DFT results

With ωB97X-D3(BJ), we obtain for the transition state of the gas-phase abstraction Ru(EtCp)(dmpd) + F → Ru(cyclo[C(CHCH3)CHCHCHCH])(dmpd) + HF (doublet path; dmpd: 2,4-dimethylpentadienyl) an interatomic distance R(C-H) of the cleaving bond of 1.33 Å, a Mayer bond index of the breaking C···H bond of 0.52, a r(F–H) for the bond being formed of 1.20 Å and a Mayer bond order of the forming F-H bond of 0.41.
Calculations on the gas-phase abstraction Al(N(CH3)2)3 + H → Al(CH3NCH2)(N(CH3)2)2 + H2 with ωB97X-D3(BJ) yield a C–H interatomic distance for the bond that reacts in the first reactant of 1.11 Å, a MBO(C–H) for the reacting bond in the first reactant of 0.95, a Hirshfeld charge of Al in the first reactant of 0.58 e and a q(C) at the reaction center of reactant 1 (Hirshfeld) of -0.07 e.
With ωB97X-D3(BJ), we obtain for the transition state of the gas-phase oxidative addition Ir(C2H4)(acac) + CH4 → IrH(C2H4)(acac)(CH3) (singlet path, step 2 of 2; acac: acetylacetonate) a scissile C–H bond distance of 1.40 Å, a C-H MBO (bond broken on reaction) of 0.41, an iridium–carbon distance for the bond that the reaction forms of 2.16 Å, an Ir-C Mayer bond order (bond formed by the reaction) of 0.64, an iridium–hydrogen distance for the bond that the reaction forms of 1.59 Å and an Ir-H Mayer bond order (bond formed by the reaction) of 0.62.
Calculations on the transition state of the gas-phase abstraction SiCl(CH3)3 + CH3 → SiCl(CH2)(CH3)2 + CH4 (doublet path) with ωB97X-D3(BJ) yield an interatomic distance R(C-H) of the cleaving bond of 1.32 Å, a Mayer bond index of the breaking C···H bond of 0.51, a r(C–H) for the bond being formed of 1.37 Å and a Mayer bond order of the forming C-H bond of 0.52.
With ωB97X-D3(BJ), we obtain for the transition state of the gas-phase abstraction Hf(N(CH3)2)4 + CH3 → Hf(CH3NCH2)(N(CH3)2)3 + CH4 (doublet path) an interatomic distance R(C-H) of the cleaving bond of 1.27 Å, a Mayer bond index of the breaking C···H bond of 0.61, a r(C–H) for the bond being formed of 1.47 Å and a Mayer bond order of the forming C-H bond of 0.43.
With ωB97X-D3(BJ), we obtain for the reactant complex of the gas-phase abstraction Ti(N(CH3)2)2Cl2 + O → Ti(CH3NCH2)(N(CH3)2)Cl2 + OH (triplet) a scissile C–H bond distance of 1.10 Å, a C-H MBO (bond broken on reaction) of 0.94, an oxygen–hydrogen distance for the bond that the reaction forms of 2.67 Å and an O-H Mayer bond order (bond formed by the reaction) of 0.00.
With ωB97X-D3(BJ), we obtain for the transition state of the gas-phase abstraction Ti(CH3)Cl3 + NH2 → Ti(CH2)Cl3 + NH3 (doublet path) an interatomic distance R(C-H) of the cleaving bond of 1.29 Å, a Mayer bond index of the breaking C···H bond of 0.49, a r(N–H) for the bond being formed of 1.30 Å and a Mayer bond order of the forming N-H bond of 0.50.